formula & space group & system & theory & remark & volume [Å³ per atom] \\
\hline
MgCd2SSe2 & Imm2, No. 44 & biaxial ε∥ = -3.6%, (001) plane & LDA & - & 25 \\
MnFe3 & P4/mmm, No. 123 & - & r2SCAN & doubtful: the cell isn't fully relaxed & 11 \\
HgMn2O4 & C2/c, No. 15 & - & PBE & - & 13 \\
SnZnS2 & Pm, No. 6 & - & rVV10 & - & 26 \\
Sr2ZrSnO6 & Amm2 & - & PBEsol & - & 14 \\
Sr2NbRuO6 & P4/mcc & - & PBEsol & - & 12 \\
NdMn2P2 & C2, No. 5 & - & PBE & - & 17 \\
B4C2Ge & R3m, No. 160 & at p = 3 GPa & r2SCAN & - & 8 \\
NbMo3As4 & Pm & +1% biaxial strain in the (001) plane & PBEsol & - & 16 \\
ordered Sn0.5Ge0.5 & R-3m, No. 166 & - & r2SCAN & - & 29 \\
InGaMgO4 & R3m, No. 160 & - & PET-MAD-S 1.6 (machine-learned potential) & - & 12 \\
NiAg2Al5 & Pmm2, No. 25 & - & PBE & - & 16 \\